Q: What does PBEsol on HSE06 geometries give for a Zn substitutional on Ga (Zn$_{\mathrm{Ga}}$) in gallium(III) nitride (charge 0, spin 1/2, about Cs symmetry, nucleus: Ga with 4 N at 1.93 to 1.96 Å, 4.62 Å from the atom with the most spin, mean of 2 alike)?
A: The quadrupole coupling eQVzz/h of ⁶⁹Ga is -7.95 MHz and the net spin on the atom (in its Voronoi cell) is 0.001 electrons.

Task: estimate the RPBE//rev-vdW-DF2 result for Rh(C$_{2}$H$_{4}$)(acac)(a) → Rh(C$_{2}$H$_{4}$)(a) + acac(a) on rhodium(211) (acac: acetylacetonate) (remark: this method puts whole depositions too far uphill).
Answer: reaction energy (each species adsorbed separately) -0.77 eV

Task: estimate the scalar-relativistic CCSD(T) result for an isolated pair of neutral Sr and In atoms (lowest electronic state found, spin-unrestricted) (remark: unlike r2SCAN's).
Answer: net number of unpaired spins (0.4 Å apart) 1, net number of unpaired spins (0.6 Å apart) 3 and net number of unpaired spins (2.8 Å apart) 1

Task: estimate the r²SCAN result for an O atom (bonded to 3 In and 1 Zn; 3.77 Å from the defect) at an O vacancy (charge +2; the missing O was bonded to 1 In and 3 Zn; nearest metals Zn at 1.9 Å, Zn at 2.1 Å, In at 2.6 Å, Zn at 2.9 Å and Ga at 3.3 Å) in amorphous InGaZnO$_{4}$ generated with a cooling rate of 270 K/ps (remark: not checked against measurements; a learned potential made the glass; includes a lasting rearrangement of the glass; without the cell's charged background, about 0.2 eV higher per unit of positive charge; with the core hole its sign may differ).
Answer: initial-state O 1s binding-energy shift (relative to its element's mean in the defect-free film) -0.17 eV and initial-state O 1s binding-energy shift (relative to the same atom without the defect) -0.60 eV

Q: What does r2SCAN+rVV10 give for HfF$_{4}$ on amorphous SiO$_{2}$ with 4.1 OH/nm² (coverage 0.69 per nm², intact) (remark: this method missed its lab check; one small patch, and a learned potential made the glass; the surface is metastable, as it has a lower form)?
A: The adsorption energy (negative if bound) is -1.68 eV.

Q: What does r²SCAN give for polar o-HfO$_{2}$ with 6.25% of the cations replaced by La and 1.56% of the O sites left vacant as compensation ((001) film at +1% biaxial strain, one quasi-random Hf30La2O63 cell, single domain, axis 1 the long one and 3 along the polarization as counted from fluorite) (remark: not checked against measurements)?
A: The piezoelectric constant d33,f of a clamped film (along its normal) is -4.82 pm/V.

Q: What does r²SCAN give for Mg$_{\mathrm{i}}$ migration in indium(III) phosphide (path: the lowest for long-range travel, charge +2) (remark: this method missed its lab check)?
A: The migration barrier at a hydrostatic volume change of -1.5% is 1.023 eV, the migration barrier at a hydrostatic volume change of +1.5% is 0.998 eV, the migration barrier at -2% biaxial strain in the (001) plane in the most favourable orientation is 1.016 eV, the migration barrier at +2% biaxial strain in the (001) plane in the most favourable orientation is 0.984 eV, the migration barrier at -1% strain under uniaxial stress along [110] in the most favourable orientation is 1.002 eV and the migration barrier at +1% strain under uniaxial stress along [110] in the most favourable orientation is 0.996 eV.

Q: What does B2GP-PLYP-D3(BJ)//ωB97X-D3(BJ) give for the gas-phase dissociative ionization e⁻ + SiCl2(OEt) → SiCl(OEt)⁺ + Cl + 2 e⁻ (remark: not checked against measurements)?
A: The thermochemical threshold energy at 0 K is 11.56 eV.